WSSe bilayer on the AbA BcB-to-AbA CaC sliding path, upper layer S-W-Se and lower layer Se-W-S (bottom to top), at -4% biaxial strain, sites lettered from the bottom, anions in capitals / rev-vdW-DF2 (remark: the same calculation in r2SCAN+rVV10 missed its lab check; sensitive to the choice of valence shells) / width of a shear domain wall in the Frenkel–Kontorova model 4.72 nm
a parallel bilayer of GaSe sliding from AbbA BccB to AbbA CaaC stacking, at -2% biaxial strain, sites lettered from the bottom, anions in capitals / LDA (remark: the same calculation in r2SCAN+rVV10 missed its lab check) / width of a shear domain wall in the Frenkel–Kontorova model 4.59 nm